BaSrMgWO6 (F-43m); DFT-r2SCAN; bulk modulus K: 140 GPa
GaPSe2S2(001) surface (P222); DFT-r2SCAN; surface energy γ: 0.03 J m-2
Au4HgIn3(001) surface (Pmm2); r2SCAN+rVV10; surface energy γ: 0.81 J m-2
tellurantimony (antimony telluride); r2SCAN+rVV10; calculated Kane energy E_P of the lowest direct interband transition: 0.62 eV
Ag2MgSiTeSe3(11-1) surface (Cm); DFT-r2SCAN (remark: perhaps lowered by a distortion); surface energy γ: 0.33 J m-2
Hf2CBi (P63/mmc); phonons alone in r2SCAN, at 300 K; electron MFP at 300 K from r²SCAN: 6.9 nm
ZnBeTe2 (P-4m2); AMSET without the carriers' screening of phonons (r2SCAN's bands fitted to HSE06's, with spin-orbit coupling); Seebeck coefficient calculated with AMSET at 900 K and an electron concentration of 10¹⁹ cm⁻³: -397 μV K⁻¹; Fröhlich scattering rate for electrons in the pristine material at 900 K: 105.8 per ps
bismuth antimonide(01-12) surface (R3m); r2SCAN+rVV10; surface energy γ: 0.44 J m-2
TlUO2(HSeO3)(SeO3) (P21/c); strained cells' levels (r2SCAN, without spin-orbit coupling); CBM deformation potential E_def: 0.8 eV
Hf3ZrN4 (P63/mmc), (10-10) surface; DFT-r2SCAN; vacuum work function: 2.78 eV
niobium diselenide (P63mc); Meep, on r2SCAN; wire-grid polarization extinction ratio (PER) at 365 nm: 19.3 dB; TM transmittance of the wire grid at 365 nm: 71 %
V5Ru2Os(112) surface (I4/mmm); r2SCAN+rVV10; vacuum work function: 4.28 eV
NaAg3HfTe4 (P-43m); DFT-r2SCAN; bulk modulus K: 28 GPa
Zr4Pt2N(311) surface (Fd-3m); r2SCAN+rVV10; surface energy γ: 2.41 J m-2
Sc5AsS4 (Immm); DFT-r2SCAN; volume: 18.3 Å^3/atom
CuAl3Sb2Te2 (P-4m2); PBEsol, with HSE06's band energies; acoustic scattering fraction of the p-type resistivity ρ_ac/ρ (nearest 5%): 15 %; hole momentum relaxation time: 100 fs; mobility of holes in the c direction for tetragonal, trigonal or hexagonal symmetry: 360 cm²/Vs; full-matrix-element hole mobility along the axis where it is largest: 380 cm²/Vs; p-type Seebeck coefficient magnitude predicted by that model for 10¹⁸ carriers/cm³: 380 μV K⁻¹; valence-band DOS mass m*_DOS based on HSE06 band energies: 0.48 m₀
Ta2V3Si (P63/mmc); DFT-r2SCAN; crystallographic density D_x: 10.32 g/cm^3; E_hull (compound itself excluded from the hull): 36 meV atom⁻¹; cohesive energy E_c: 6.11 eV/atom; DOS at E_F: 0.91 per eV per atom
TiS (P-6m2); DFT-r2SCAN (remark: only rough, in a semimetal); ratio of the second-largest to the largest principal plasma energy: 0.93
Ti2Mo2C3 (C2/m); phonons alone in r2SCAN, at 300 K; electron mean free path λ at 300 K (r2SCAN, with any SOC correction): 7.5 nm; r2SCAN electron-phonon resistivity at 300 K, SOC-corrected where applicable: 21.45 uOhm cm
La3MgN(211) surface (Pm-3m); DFT-r2SCAN; surface energy γ: 0.89 J m-2
Ca2VO3 (P-3m1), temperature: 300, mass of: V, mass: 200.0; Boltzmann equation in r2SCAN, with V's mass set to 200 (remark: without scattering by spins); r2SCAN Boltzmann-transport lattice thermal conductivity κ_lat at 300 K, averaged over x, y and z, with the mass of one element artificially changed: 15.87 W m⁻¹ K⁻¹; r2SCAN Boltzmann-transport lattice thermal conductivity κ_l along the best-conducting direction at 300 K after mass substitution on one element: 17.99 W m⁻¹ K⁻¹; lattice thermal conductivity along the least conductive direction at 300 K (BTE, r2SCAN, one element's atomic mass modified): 11.63 W m⁻¹ K⁻¹; ratio of maximum to minimum directional lattice thermal conductivity at 300 K from the Boltzmann transport equation with r2SCAN and an altered atomic mass for one element: 1.55; r2SCAN BTE isotope-pure κ_ph at T = 300 K, averaged over directions, with one element assigned a different mass: 16.33 W m⁻¹ K⁻¹; r2SCAN phonon thermal conductivity in the a direction at 300 K from Boltzmann transport theory with one element's mass artificially altered: 17.99 W m⁻¹ K⁻¹
SrB2O4 (Pbcn); r2SCAN's bands fitted to HSE06's (with spin-orbit coupling); band-gap energy of the bands employed, from HSE06 with spin-orbit coupling (SOC): 6.83 eV
O'3-sodium nickel oxide (C2/m); DFT-HSE06; highest zone-centre vibrational wavenumber from HSE06, excluding the LO shift: 638 cm^-1; Raman scattering efficiency of the strongest peak above 50 cm⁻¹ (HSE06): 562.3 10⁻⁹ per cm and steradian; total Raman dS/dΩ (HSE06, non-LO modes with ω > 50 cm⁻¹): 673.3 10⁻⁹ per cm and steradian; fraction of the total integrated Raman intensity in the strongest peak (HSE06): 84 %; wavenumber of the most intense Raman band calculated with HSE06: 607 cm^-1
orthorhombic scandium tungstate; r2SCANh, of the electrons alone, at long wavelengths; optical anisotropy Δn: 0.026; n: 1.699